Calculated properties

| Crystal | Space group | Case | Functional | Remark | Result |
|---|---|---|---|---|---|
| Co on Mo's site beside O on S's site in free-standing monolayer 2H-MoS2 | - | - | HSE06 | such sites, shapes and spins missed their lab check | net Bader charge of Co in the 0 charge state 0.96 e; dNN(O–Mo), q = 0 1.98 Å; net Bader charge of O in the 0 charge state -1.07 e; net spin polarization N_↑ − N_↓ in the -1 charge state 4 μ_B; dNN(Co–O), q = -1 2.15 Å; net Bader charge of Co in the -1 charge state 1.00 e |
| dysprosium oxide | Ia-3 | Co_{i} center | r²SCAN | - | QTAIM charge of the Co atom with the defect in the +4 charge state 1.50 e; QTAIM charge of the Co atom with the defect in the +3 charge state 1.27 e; QTAIM charge of the Co atom with the defect in the +2 charge state 1.14 e; QTAIM charge of the Co atom with the defect in the +1 charge state 0.68 e; QTAIM charge of the Co atom with the defect in the -1 charge state -0.24 e |